Computed values

At the r2SCAN+rVV10 level, trigonal Sb2S (P-3m1) shows a density of states at the Fermi level of 0.040 per eV per atom.

At the r2SCAN level, Y3Pd2Al4 (C2/m) shows an elastic stiffness C44 of 54.2 GPa, an elastic stiffness C55 of 48.0 GPa, an elastic stiffness C66 of 47.3 GPa, an elastic stiffness C15 of -9.8 GPa, an elastic stiffness C25 of -5.6 GPa and an elastic stiffness C35 of -17.9 GPa.

According to r2SCAN, tetragonal Ba2Zn3Ga4Al (P-4m2) has an imaginary part of the dielectric constant due to interband transitions at 0.5 eV of 51, an imaginary part of the dielectric constant due to interband transitions at 0.75 eV of 24, an imaginary part of the dielectric constant due to interband transitions at 1 eV of 17, an imaginary part of the dielectric constant due to interband transitions at 1.25 eV of 17, an imaginary part of the dielectric constant due to interband transitions at 1.5 eV of 19 and an imaginary part of the dielectric constant due to interband transitions at 2 eV of 20.

At the r2SCAN+rVV10 level, Ag(NH3)2F·2NH3 (Pnna) shows an Ag 4d orbital occupancy per atom of 9.7, a silver 4d band centre (filled states only, valence band top at zero) of -2.53 eV, a N 2p orbital occupancy per atom of 4.4, a nitrogen 2p band centre (filled states only, valence band top at zero) of -5.15 eV, a H 1s orbital occupancy per atom of 0.5 and a hydrogen 1s band centre (filled states only, valence band top at zero) of -6.81 eV.

According to r2SCAN, Mg2AgIn8 (P4/mmm) has a density of states at the Fermi level of 0.40 per eV per atom.

According to r2SCAN, Sb-121 Mossbauer data on tetragonal Pt2PdSb (P4/mmm) has an antimony isomer shift referenced to InSb of 0.74 mm/s, a quadrupolar coupling constant at the Sb nucleus of 0.63 mm/s, a principal EFG component Vzz at the Sb site of -1.43 ×10²¹ V/m² and a Sb quadrupolar asymmetry parameter ηQ of 0.00.

According to r2SCAN+rVV10 shifted to the HSE06 gap, triclinic C12H26N8O10Pt (P-1) has a zero-frequency electronic refractive index of 1.71, an electronic dielectric constant of 2.91, a refractive index at 589 nm of 1.74, a birefringence in the long-wavelength limit of 0.209, a 589 nm birefringence of 0.228 and an Abbe value of 28.

At the r2SCAN level, monoclinic Y2MnFeGe2C (Cm) shows a ρλ along the worst axis of 45.9 ×10⁻¹⁶ Ω m² and a spin polarisation of the current of 37 %.

At the r2SCAN level, Y2RuIr3Ge4 (P-4m2) shows an E_f of -0.80 eV per atom.

At the r2SCAN+rVV10 level, cubic Rb3TaTe4 (I-43m) shows a Te quadrupolar asymmetry parameter ηQ of 0.00.

According to r2SCAN, orthorhombic Sr2BiZnO5 (Cmc2_1) has a V/N of 14.4 Å3/atom.

At the r2SCAN shifted to the HSE06 gap level, delta-lanthanum metaborate shows a direct absorption onset at α = 1 μm⁻¹ of 7.06 eV, a computed absorption edge offset above Eg of 0.13 eV, a direct absorption onset at α = 10 μm⁻¹ of 7.30 eV, a direct contribution to the absorption coefficient at 589 nm of 0.00 per μm and a photovoltaic efficiency limit of a 0.5 μm film from direct optical transitions of 0.0 %.